Relaxed structures from a DFT study of randomly placed Pd atoms on Ta sites in Ta (Im-3m); 12.0 per 100 lattice sites

They can include metastable forms, forms that only their symmetry keeps from distorting, and reference structures, such as a clean host or a free molecule. Many lattices were held, and may come from another functional. Learned potentials proposed many of the starting structures, and made any amorphous part.

A periodic cell (24 Pd and 176 Ta atoms), relaxed in PBEsol with the lattice free:
200
Lattice="-3.2318 -6.4685 -13.0659 3.2256 -12.9335 6.5326 -14.5764 -1.6257 4.9122" pbc="T T T"
Ta -4.82 -8.069 -11.423
Ta -6.483 -9.721 -9.807
Ta -3.235 -9.718 -9.813
Ta -6.451 -6.458 -9.817
Ta -3.235 -6.467 -9.809
Pd -1.565 -14.583 -8.202
Ta -1.604 -11.368 -8.195
Ta -8.114 -11.328 -8.169
Ta -4.845 -11.343 -8.172
Ta -14.602 -8.084 -8.151
Ta -11.392 -8.094 -8.185
Ta -8.104 -8.076 -8.184
Pd -1.655 -8.133 -8.188
Ta -4.81 -4.827 -8.172
Ta -4.859 -8.071 -8.137
Ta -3.189 -12.954 -6.551
Ta -9.745 -12.933 -6.564
Ta -3.216 -6.491 -6.551
Ta -6.524 -16.188 -6.526
Ta -3.209 -16.176 -6.539
Ta -6.497 -12.934 -6.536
Ta -16.194 -9.706 -6.537
Ta -12.99 -9.713 -6.523
Pd -9.724 -9.675 -6.537
Ta -6.451 -9.712 -6.531
Ta -3.199 -9.741 -6.534
Ta -12.983 -6.455 -6.523
Ta -9.722 -6.461 -6.532
Ta -6.468 -6.468 -6.54
Pd -12.973 -12.942 -6.436
Ta -8.158 -17.762 -4.901
Ta -4.912 -17.779 -4.928
Ta -1.59 -17.748 -4.925
Ta -14.567 -14.608 -4.889
Ta -11.32 -14.566 -4.873
Ta -8.135 -14.549 -4.929
Ta -4.841 -14.548 -4.933
Ta -1.583 -14.549 -4.933
Ta -14.571 -11.334 -4.873
Ta -11.323 -11.329 -4.918
Ta -8.12 -11.335 -4.914
Ta -4.824 -11.327 -4.909
Ta -1.587 -11.293 -4.924
Ta -14.557 -8.133 -4.873
Ta -11.378 -8.095 -4.878
Ta -8.083 -8.071 -4.889
Ta -4.831 -8.108 -4.926
Ta -1.546 -8.097 -4.931
Ta -8.082 -4.865 -4.901
Ta -4.879 -4.823 -4.904
Ta -1.627 -4.845 -4.867
Pd -3.222 -6.493 -3.351
Ta -9.758 -19.385 -3.264
Ta -6.516 -19.39 -3.263
Ta -12.933 -16.192 -3.286
Ta -6.484 -16.154 -3.294
Ta -3.216 -16.156 -3.292
Ta -0.023 -16.124 -3.264
Ta -9.74 -12.956 -3.261
Ta -12.957 -12.932 -3.261
Ta -6.485 -12.937 -3.282
Ta -3.197 -12.94 -3.311
Pd -0.007 -12.907 -3.27
Ta -12.963 -9.721 -3.274
Ta -6.463 -9.702 -3.261
Ta -3.188 -9.689 -3.263
Ta -12.944 -6.451 -3.291
Ta -9.732 -6.486 -3.276
Ta -6.464 -6.489 -3.266
Ta -6.454 -3.265 -3.263
Ta -9.725 -9.701 -3.242
Ta -16.187 -6.477 -3.21
Ta -3.236 -3.231 -3.249
Pd -9.709 -16.152 -3.144
Pd -14.522 -14.544 -1.653
Ta -11.353 -11.351 -1.688
Ta -14.586 -11.338 -1.67
Pd -14.574 -8.069 -1.663
Ta -11.339 -8.089 -1.654
Ta -14.549 -20.975 -1.617
Ta -14.544 -17.81 -1.639
Ta -11.399 -17.802 -1.65
Ta -8.124 -17.8 -1.61
Ta -4.874 -17.793 -1.642
Ta -11.383 -14.565 -1.608
Ta -8.09 -14.528 -1.591
Ta -4.84 -14.537 -1.609
Ta -1.624 -14.537 -1.608
Ta -8.121 -11.345 -1.627
Ta -4.805 -11.291 -1.623
Ta -1.581 -11.281 -1.609
Ta -8.077 -8.087 -1.602
Ta -4.834 -8.08 -1.619
Ta -1.61 -8.091 -1.629
Ta -14.59 -4.872 -1.618
Ta -11.361 -4.882 -1.611
Ta -8.065 -4.862 -1.594
Ta -4.828 -4.881 -1.634
Ta -1.627 -4.926 -1.628
Pd -1.614 -1.644 -1.629
Pd -12.949 -9.78 -0.094
Ta -12.96 -16.183 0
Ta -9.765 -16.174 0.043
Ta -6.497 -16.154 -0.01
Ta -3.251 -16.15 0.012
Ta -0.001 -16.175 0.011
Ta -12.973 -12.939 0.024
Ta -9.775 -12.926 0.031
Ta -6.486 -12.926 0.025
Ta -3.214 -12.926 0.003
Ta -9.749 -9.699 0.04
Ta -6.466 -9.7 0.018
Ta -3.212 -9.705 0.034
Ta 0.016 -9.701 0.033
Ta -12.977 -6.553 -0.004
Ta -9.757 -6.492 -0.007
Ta -6.469 -6.483 0.023
Ta -9.722 -3.279 0.015
Ta -6.473 -3.237 -0.018
Ta -3.24 -3.249 0
Ta 0.023 -3.247 0.019
Pd -12.958 -19.386 0.127
Pd 0.006 -12.924 0.061
Pd -3.223 -6.477 0.091
Ta 0 -6.455 0.068
Ta -8.129 -17.798 1.609
Ta 1.606 -14.578 1.636
Ta -8.098 -14.548 1.646
Ta -14.563 -11.301 1.632
Ta -11.381 -8.134 1.627
Ta -8.117 -8.074 1.65
Ta -14.573 -4.927 1.636
Ta -11.385 -4.849 1.616
Ta -8.1 -4.848 1.639
Ta -4.884 -4.836 1.641
Ta -1.641 -4.839 1.647
Ta -8.11 -1.639 1.635
Ta -4.864 -1.627 1.616
Ta -11.355 -17.788 1.677
Ta -1.619 -14.561 1.653
Ta -11.389 -14.525 1.651
Ta -4.853 -14.543 1.657
Ta -11.406 -11.276 1.673
Ta -8.135 -11.306 1.71
Ta -4.873 -11.312 1.678
Ta -1.624 -11.299 1.671
Ta 1.621 -11.328 1.671
Ta -14.537 -8.147 1.658
Ta -4.86 -8.118 1.661
Ta -1.584 -8.118 1.66
Pd -9.81 -6.461 3.169
Ta -9.776 -16.172 3.299
Pd -6.499 -16.198 3.276
Ta -12.985 -16.149 3.278
Ta -9.747 -12.951 3.274
Ta -12.955 -12.919 3.297
Ta -6.501 -12.942 3.309
Pd -3.229 -12.919 3.29
Ta 0.004 -12.909 3.302
Ta -9.757 -9.669 3.302
Ta -6.501 -9.676 3.298
Ta -3.27 -9.677 3.297
Ta 0.035 -9.71 3.288
Ta -12.98 -6.522 3.283
Pd -6.44 -6.466 3.253
Ta -3.239 -6.454 3.269
Ta -0.007 -6.467 3.276
Ta -9.73 -3.264 3.286
Ta -12.972 -3.237 3.268
Ta -6.51 -3.235 3.268
Pd -12.999 -9.7 3.394
Ta -4.877 -14.561 4.89
Ta -1.64 -14.585 4.894
Ta -11.359 -14.535 4.923
Ta -8.105 -14.545 4.912
Ta -8.076 -11.284 4.919
Ta -4.899 -11.324 4.944
Ta -1.64 -11.3 4.912
Ta 1.65 -11.304 4.892
Ta -11.317 -8.081 4.915
Ta -4.902 -8.058 4.878
Pd -1.691 -8.096 4.918
Ta -8.189 -8.021 4.876
Ta -11.357 -4.859 4.904
Ta -8.15 -4.899 4.888
Pd -11.291 -11.328 4.956
Pd -6.5 -9.603 6.442
Ta -9.756 -16.165 6.543
Ta -9.689 -12.938 6.515
Ta -3.267 -12.923 6.529
Ta 0.013 -12.894 6.523
Pd -6.502 -13.03 6.551
Ta -12.938 -9.716 6.561
Ta -9.684 -9.681 6.576
Ta -12.939 -6.513 6.56
Ta -11.265 -11.343 8.148
Ta -8.036 -11.284 8.119
Ta -11.35 -14.551 8.165
Ta -8.118 -14.602 8.189
Pd -9.708 -12.943 9.695

A periodic cell (24 Pd and 176 Ta atoms), relaxed in PBEsol with the lattice free:
200
Lattice="-0.0047 -6.4749 -12.9961 -13.0017 -6.4671 3.2404 -6.519 12.9587 -6.5047" pbc="T T T"
Pd -8.143 4.858 -17.894
Ta -13.036 0.044 -16.269
Ta -9.782 3.222 -16.291
Ta -13.026 3.273 -16.26
Ta -9.757 0.023 -16.234
Ta -6.531 0.019 -16.247
Ta -3.268 -0.016 -16.235
Ta -6.513 3.265 -16.23
Ta -6.52 6.482 -16.236
Ta -11.416 1.604 -14.66
Ta -11.388 4.862 -14.676
Ta -17.889 -1.592 -14.646
Ta -14.609 -1.598 -14.643
Ta -11.371 -1.593 -14.594
Ta -8.148 -1.63 -14.588
Ta -4.886 -1.623 -14.598
Ta -17.92 1.59 -14.594
Ta -14.637 1.632 -14.611
Ta -8.12 1.648 -14.646
Ta -4.897 1.602 -14.606
Ta -8.149 4.876 -14.629
Ta -4.897 4.857 -14.622
Ta -13.04 -6.468 -12.999
Ta -9.719 -3.287 -12.988
Ta -6.505 -3.263 -12.968
Pd -16.251 -3.241 -13.014
Ta -12.992 -3.245 -12.975
Ta -16.277 0.003 -12.985
Ta -13.02 0.005 -12.996
Ta -9.768 -0.028 -12.997
Ta -6.513 -0.017 -12.989
Ta -3.271 0.005 -12.987
Pd -9.774 3.236 -13.008
Ta -6.474 3.245 -13.016
Ta -16.281 3.274 -12.965
Ta -13.028 3.275 -12.983
Ta -9.765 6.484 -13.009
Pd -6.518 6.496 -12.981
Ta -6.522 9.722 -12.978
Ta -3.284 -3.246 -12.939
Ta -14.627 -8.087 -11.384
Ta -11.365 -8.105 -11.383
Ta -8.152 -8.085 -11.401
Ta -4.914 -8.083 -11.388
Ta -11.396 -4.914 -11.389
Ta -8.118 -4.862 -11.354
Ta -4.878 -4.876 -11.378
Ta -14.63 -4.844 -11.369
Ta -8.117 -1.652 -11.363
Ta -14.62 -1.611 -11.355
Ta -11.41 -1.606 -11.352
Ta -17.901 1.647 -11.388
Ta -14.644 1.629 -11.368
Ta -11.386 1.619 -11.37
Ta -8.141 1.581 -11.378
Ta -4.888 1.616 -11.362
Ta -4.877 4.848 -11.36
Ta -14.622 4.903 -11.359
Ta -11.393 4.892 -11.377
Ta -8.162 8.116 -11.396
Ta -1.663 -4.863 -11.334
Ta -4.875 -1.63 -11.339
Ta -1.644 -1.62 -11.338
Ta -8.149 4.843 -11.342
Ta -12.98 -6.497 -9.757
Ta -9.727 -6.47 -9.777
Ta -6.516 -6.456 -9.757
Ta -3.267 -6.47 -9.763
Pd -6.498 -3.24 -9.766
Ta -16.266 0.018 -9.761
Ta -16.293 3.233 -9.754
Ta -9.74 3.231 -9.759
Ta -6.504 3.222 -9.77
Ta -13.027 6.503 -9.776
Ta -9.755 6.49 -9.801
Ta -6.516 9.738 -9.771
Ta -13.01 -9.707 -9.731
Pd -9.76 -9.702 -9.663
Ta -16.248 -3.204 -9.72
Ta -13.061 -3.223 -9.748
Pd -9.836 -3.244 -9.738
Ta -3.314 -3.208 -9.677
Ta -12.993 0.041 -9.747
Ta -9.741 -0.009 -9.73
Ta -6.514 -0.027 -9.746
Ta -3.267 -0.009 -9.735
Ta -13 3.265 -9.723
Ta -6.53 6.483 -9.729
Pd -14.629 -4.9 -8.165
Pd -11.333 4.872 -8.2
Ta -11.399 -8.076 -8.096
Ta -8.089 -8.023 -8.123
Ta -11.394 -4.859 -8.139
Pd -4.873 -4.943 -8.098
Ta -1.654 -4.868 -8.136
Ta -8.108 -4.815 -8.108
Ta -11.385 -1.601 -8.101
Ta -8.108 -1.623 -8.123
Pd -4.92 -1.566 -8.107
Pd -1.544 -1.626 -8.111
Pd -14.628 -1.524 -8.12
Ta -17.872 1.645 -8.111
Ta -8.169 1.642 -8.146
Ta -4.906 1.575 -8.107
Ta -14.642 1.668 -8.121
Ta -11.382 1.655 -8.128
Ta -4.891 4.848 -8.121
Ta -17.909 4.901 -8.144
Pd -14.718 4.906 -8.144
Ta -8.15 4.852 -8.143
Ta -11.418 8.079 -8.141
Ta -8.16 8.121 -8.144
Ta -4.9 8.108 -8.12
Ta -6.484 -3.198 -6.582
Ta -9.815 9.733 -6.556
Ta -13.017 -9.729 -6.493
Ta -13.017 -6.487 -6.512
Ta -9.752 -6.441 -6.493
Ta -6.51 -6.449 -6.461
Ta -16.249 -3.248 -6.511
Ta -13.007 -3.22 -6.533
Ta -9.76 -3.228 -6.536
Ta -3.297 -3.207 -6.514
Ta -16.284 0.036 -6.499
Ta -9.764 0.004 -6.497
Pd -6.58 0.047 -6.512
Ta -3.261 -0.016 -6.53
Ta -12.997 0.086 -6.475
Ta -3.275 3.206 -6.521
Ta -16.263 3.255 -6.505
Ta -12.994 3.283 -6.524
Ta -9.786 3.281 -6.478
Ta -6.563 3.254 -6.49
Ta -12.967 6.443 -6.549
Ta -16.278 6.534 -6.515
Pd -9.724 6.528 -6.49
Ta -6.532 6.482 -6.471
Ta -6.518 9.708 -6.508
Ta -11.424 -4.873 -4.962
Ta -11.352 -8.087 -4.872
Ta -14.646 -4.862 -4.913
Ta -8.123 -4.763 -4.86
Ta -4.876 -4.845 -4.919
Ta -14.626 -1.602 -4.895
Ta -11.39 -1.612 -4.926
Pd -8.142 -1.645 -4.927
Ta -4.94 -1.586 -4.938
Ta -1.663 -1.61 -4.914
Ta -11.342 1.631 -4.868
Ta -8.117 1.629 -4.869
Ta -4.878 1.609 -4.854
Ta -14.631 1.661 -4.885
Ta -17.894 4.91 -4.89
Ta -14.62 4.914 -4.898
Ta -8.17 4.862 -4.871
Ta -4.897 4.869 -4.879
Ta -14.642 8.126 -4.937
Ta -11.411 8.131 -4.885
Ta -8.13 8.105 -4.857
Ta -4.897 8.096 -4.889
Pd -11.396 4.858 -4.802
Ta -12.962 -6.418 -3.269
Ta -9.763 -6.423 -3.275
Pd -9.828 -3.256 -3.339
Ta -13.006 -3.235 -3.327
Pd -6.399 -3.242 -3.265
Ta -3.268 -3.243 -3.284
Ta -16.241 0.007 -3.265
Ta -12.983 0.013 -3.28
Ta -9.727 -0.006 -3.261
Ta -6.526 -0.039 -3.287
Ta -3.297 -0.002 -3.27
Ta -16.256 3.247 -3.276
Ta -13.012 3.249 -3.252
Ta -16.259 6.5 -3.271
Ta -9.742 3.219 -3.223
Pd -6.517 3.243 -3.235
Ta -3.236 3.232 -3.249
Ta -8.184 -1.706 -1.755
Ta -8.116 -4.842 -1.654
Ta -14.612 1.602 -1.651
Ta -14.607 -4.829 -1.643
Ta -11.324 -4.782 -1.65
Ta -14.649 -1.625 -1.625
Pd -11.422 -1.576 -1.646
Ta -4.902 -1.587 -1.637
Ta -1.664 -1.629 -1.638
Ta -8.127 1.527 -1.62
Ta -11.348 1.623 -1.607
Ta -4.871 1.632 -1.639
Ta -1.635 1.612 -1.611
Ta -6.531 -3.248 -0.059
Ta -13.001 -6.446 -0.019
Ta -12.975 -3.233 -0.008
Pd -9.728 -3.248 0.002
Ta -9.761 -0.056 -0.015
Pd -6.524 -0.029 -0.028
Ta -3.249 0.011 -0.013
Ta -11.376 -4.83 1.623
Ta -12.982 -6.444 3.226

A periodic cell (24 Pd and 176 Ta atoms), relaxed in PBEsol with the lattice free:
200
Lattice="-0.0044 -6.4932 12.9911 0.0003 -13.0212 -6.5127 16.2049 0.0019 -0.0046" pbc="T T T"
Ta 14.636 -11.38 -4.951
Ta 1.6 -11.398 -4.934
Ta 4.825 -11.377 -4.886
Pd 8.108 -11.396 -4.899
Ta 11.38 -11.4 -4.893
Ta 3.217 -13.022 -3.285
Ta 6.479 -13.034 -3.273
Ta 12.964 -13.008 -3.282
Pd 16.194 -13.013 -3.268
Ta 3.22 -9.778 -3.32
Ta 9.746 -9.759 -3.301
Ta 12.971 -9.783 -3.264
Ta 16.174 -9.761 -3.295
Ta 3.22 -6.517 -3.25
Ta 9.721 -6.547 -3.269
Ta 16.181 -6.518 -3.254
Ta 9.72 -13.034 -3.24
Ta 6.478 -9.763 -3.245
Ta 8.1 -14.643 -1.667
Ta 4.835 -11.385 -1.667
Ta 1.603 -8.151 -1.675
Ta 14.577 -8.156 -1.656
Ta 11.352 -8.138 -1.658
Ta 8.108 -4.872 -1.653
Ta 11.351 -4.868 -1.671
Ta 11.331 -14.654 -1.628
Ta 14.565 -14.652 -1.599
Ta 1.598 -14.627 -1.619
Ta 4.846 -14.641 -1.647
Ta 1.617 -11.391 -1.648
Ta 8.112 -11.396 -1.619
Ta 11.357 -11.415 -1.639
Ta 14.573 -11.385 -1.609
Ta 8.121 -8.156 -1.646
Ta 4.86 -8.131 -1.629
Ta 1.644 -4.885 -1.641
Ta 4.874 -4.904 -1.608
Ta 14.614 -4.876 -1.649
Ta 0 -16.272 0.01
Ta 3.257 -16.274 0.031
Ta 6.482 -16.257 -0.031
Ta 9.744 -13.051 -0.006
Ta 3.227 -13.001 -0.005
Ta 6.454 -12.987 -0.044
Ta 12.943 -13.026 -0.009
Ta 16.178 -13.019 0.048
Ta 0.002 -9.776 0
Ta 3.218 -9.755 0.028
Ta 6.488 -9.784 -0.012
Ta 9.746 -9.8 -0.006
Ta 12.952 -9.761 0.022
Ta 3.22 -6.502 -0.004
Ta 6.505 -6.523 0.003
Ta 9.769 -6.512 0.022
Ta 12.951 -6.519 -0.028
Ta 16.202 -6.501 -0.013
Ta 3.222 -3.263 -0.033
Ta 12.988 -3.269 -0.025
Ta 16.191 -3.258 0.004
Ta 6.454 -3.216 -0.017
Ta 9.727 -3.2 -0.039
Pd 8.109 -14.618 1.535
Ta 14.575 -14.673 1.625
Ta 1.613 -14.618 1.621
Ta 4.876 -14.626 1.599
Ta 1.608 -11.381 1.632
Ta 4.85 -11.401 1.641
Ta 11.366 -11.404 1.647
Ta 14.607 -11.436 1.628
Pd 14.608 -8.163 1.575
Ta 1.612 -8.129 1.65
Ta 4.872 -8.138 1.641
Ta 11.365 -8.14 1.636
Ta 1.597 -4.862 1.622
Ta 4.869 -4.866 1.62
Ta 8.115 -4.889 1.614
Ta 11.327 -4.859 1.602
Ta 14.556 -4.897 1.633
Ta 1.606 -1.65 1.615
Ta 4.826 -1.61 1.596
Ta 8.092 -1.616 1.579
Ta 11.365 -1.604 1.607
Ta 14.605 -1.623 1.618
Ta 11.342 -14.671 1.656
Ta 8.11 -11.424 1.665
Ta 8.126 -8.131 1.657
Pd 6.447 -16.279 3.223
Pd 16.188 -16.258 3.188
Ta 3.238 -16.209 3.243
Ta 9.683 -16.187 3.24
Ta 3.26 -13.046 3.239
Pd 12.943 -13.004 3.213
Ta 13.008 -9.723 3.228
Ta 0.004 -6.525 3.243
Ta 3.243 -6.471 3.238
Ta 9.735 -6.525 3.242
Pd 12.961 -6.481 3.235
Ta 16.162 -3.279 3.245
Ta 3.212 -3.237 3.248
Ta 6.496 -3.232 3.24
Ta 12.964 -3.247 3.246
Ta 12.985 -16.209 3.27
Ta 6.486 -13.056 3.264
Ta 16.161 -13.07 3.279
Ta 9.687 -13.014 3.274
Ta 0.002 -9.777 3.297
Ta 6.484 -9.777 3.265
Ta 9.745 -9.817 3.257
Ta 3.22 -9.748 3.262
Ta 6.47 -6.505 3.283
Ta 9.751 -3.258 3.26
Ta 14.601 -17.857 4.807
Ta 11.335 -17.845 4.81
Ta 11.333 -14.652 4.818
Ta 1.588 -14.636 4.839
Pd 1.628 -11.445 4.772
Ta 14.586 -8.116 4.817
Ta 11.37 -4.914 4.843
Ta 4.829 -17.871 4.868
Pd 1.618 -17.8 4.86
Ta 8.102 -17.826 4.856
Ta 4.848 -14.637 4.851
Pd 8.082 -14.629 4.922
Pd 14.604 -14.613 4.882
Ta 4.832 -11.404 4.877
Ta 8.108 -11.41 4.882
Ta 11.359 -11.402 4.859
Ta 14.611 -11.388 4.859
Pd 11.331 -8.176 4.873
Ta 4.822 -8.139 4.89
Ta 8.111 -8.138 4.887
Pd 1.621 -8.02 4.906
Ta 4.843 -4.88 4.892
Ta 8.153 -4.875 4.922
Ta 14.613 -4.884 4.881
Ta 1.588 -4.827 4.904
Ta 6.475 -19.466 6.431
Ta 9.71 -16.287 6.441
Ta 3.23 -16.235 6.448
Ta 16.183 -16.215 6.436
Ta 13.011 -13.025 6.419
Ta 13.019 -9.773 6.44
Ta 9.762 -19.48 6.46
Ta 6.414 -16.255 6.493
Pd 12.927 -16.289 6.472
Pd 3.263 -13.043 6.513
Ta 6.467 -13.008 6.491
Pd 9.745 -12.972 6.523
Ta 0.122 -12.943 6.511
Ta 3.157 -9.806 6.478
Ta 6.413 -9.788 6.504
Ta 0.029 -9.746 6.473
Ta 9.714 -9.716 6.497
Ta 3.233 -6.51 6.544
Ta 6.511 -6.478 6.53
Ta 9.754 -6.476 6.513
Ta 12.948 -6.53 6.461
Ta 16.148 -6.47 6.515
Ta 9.732 -3.282 6.515
Pd 12.943 -3.24 6.464
Ta 1.579 -14.657 8.078
Ta 11.343 -14.652 8.069
Ta 4.868 -14.637 8.1
Ta 8.093 -14.636 8.084
Ta 14.587 -14.616 8.052
Ta 4.797 -11.368 8.132
Ta 11.34 -11.374 8.073
Ta 14.6 -11.407 8.061
Ta 8.058 -11.348 8.123
Ta 1.642 -8.133 8.145
Ta 4.851 -8.111 8.116
Ta 8.086 -8.134 8.096
Ta 11.371 -8.12 8.099
Ta 14.595 -8.106 8.081
Ta 8.119 -4.841 8.127
Pd 11.364 -4.849 8.149
Ta 14.518 -4.845 8.11
Pd 1.595 -11.373 8.186
Ta 1.612 -4.878 8.178
Ta 4.853 -4.875 8.155
Ta 6.456 -13.009 9.697
Ta 12.971 -13.02 9.674
Ta 0.036 -9.753 9.707
Pd 3.301 -9.75 9.749
Ta 9.745 -9.756 9.688
Ta 6.479 -9.741 9.739
Ta 12.982 -9.717 9.697
Ta 0.002 -6.494 9.724
Pd 9.701 -6.502 9.746
Ta 12.987 -6.459 9.723
Ta 3.178 -6.487 9.786
Ta 6.447 -6.467 9.759
Ta 4.825 -8.114 11.334
Ta 8.092 -8.075 11.348
Pd 1.561 -8.187 11.359
Ta 11.377 -8.111 11.355
Ta 14.607 -8.086 11.363
Ta 0.056 -6.466 12.915
Pd 3.258 -6.495 12.986
Ta 12.991 -6.479 12.952
